Computed values

Formula, Case, Theory, Remark, Change in E_ads with respect to the pristine surface (positive = less strongly bound) [eV]
Ru(Me-amd)(CO) adsorbed on Ru(0001) precovered with 9.8 O per nm², "1.02 nm² cell, Me-amd: N,N'-dimethylacetamidinate", optB88-vdW//rev-vdW-DF2, the same calculation in rev-vdW-DF2 missed its lab check on clean surfaces; it binds differently on the clean surface, 1.32
HCOOH adsorbed on Mo(110) with an Cl precoverage of 8.9 nm⁻², 1.12 nm² cell, optB88-vdW//rev-vdW-DF2, the same calculation in rev-vdW-DF2 missed its lab check on clean surfaces; it binds differently on the clean surface, 1.41